DFT results

[r²SCAN+rVV10] triclinic Sm(NH₂SO₃)₃·2H₂O [P-1], (010) surface plane, top layer 3 H, then NH₂O: γ_surf = 0.26 J/m2
[r²SCAN with HSE06 band edges] trigonal F3 Y1 [P-3c1], Zr(Y): zero-phonon line for hole capture in charge state 0 = 7.18 eV, reorganisation energy λ for hole capture by a centre of charge 0 = 1.91 eV, mean phonon energy ħω for hole capture at q = 0 = 43 meV, Huang–Rhys factor S (lower bound, hole capture, q = 0) = 43.9, classical barrier ΔEb for non-radiative hole capture in the 0 charge state = 3.64 eV, emission peak energy for radiative hole capture in charge state 0 = 5.27 eV
[r²SCAN with HSE06 band edges] tetragonal Li8 N2 Te1 [I4₁md], vanadium incorporated on the Li sublattice, 8b site (0, 0.15, 0.18): zero-phonon line for hole capture in charge state +1 = 2.05 eV, reorganisation energy λ for hole capture by a centre of charge +1 = 0.65 eV, mean phonon energy ħω for hole capture at q = +1 = 67 meV, Huang–Rhys factor S (lower bound, hole capture, q = +1) = 9.7, classical barrier ΔEb for non-radiative hole capture in the +1 charge state = 0.76 eV, emission peak energy for radiative hole capture in charge state +1 = 1.40 eV
[r²SCAN+rVV10] orthorhombic Cd1 Cs1 Lu1 Te3 [Cmcm], (010) surface plane, top layer a half-occupied layer of Cs, then 2 Te: isotropic surface stress f (tensile positive) = 0.0 N/m
[r2SCAN meta-GGA] Mg0.625V0.375S [Fm-3m], random alloy: mean nearest-neighbor Mg–S bond distance = 2.59 Å, mean nearest-neighbor V–S bond distance = 2.56 Å
[r2SCAN meta-GGA] bixbyite Y₂O₃, Al(Y): ε(2+/+) − Ev = -0.03 eV, ε(+/0) − Ev = 0.23 eV, ε(0/-) − Ev = 4.52 eV
[RPA+ on HSE06's orbitals] AlAs, S migration by the interstitial mechanism, zinc-blende, charge -2 (remark: r2SCAN's value in the smaller cell, where this and the later corrections are taken, differs from the larger cell's by 0.24 eV): E_mig for diffusion in three dimensions = 1.44 eV
[r²SCAN+rVV10] orthorhombic PdS2 [Pbca], Pd and S on each other's sites, charge: 0: close anti-site pair energy = 2.99 eV
[r2SCAN meta-GGA] orthorhombic Au3 Ca3 In1 [Pnma], (001) surface plane, top layer CaAu, then Au: work function Φ = 3.14 eV
[r²SCAN+rVV10] tsumoite (BiTe), (0001) surface plane, top layer Te, then Bi, Te, Bi, Te and Bi: cleavage energy = 19.1 meV/Å², isotropic surface stress f (tensile positive) = 0.2 N/m
[r²SCAN with HSE06 band edges] scrutinyite-type SnO₂, Snᵢ, under the most favorable growth conditions for the defect (remark: further charges may be stable): E_f(q = +4, EF = E_VBM) = -6.72 eV
[r²SCAN+rVV10] orthorhombic Al4 Ga1 Sb5 [Imm2], (011) surface plane, top layer a half-occupied layer of Ga, then Sb: mean E_surf = 0.99 J/m2, mean tensile surface stress τ (in-plane average) = 0.8 N/m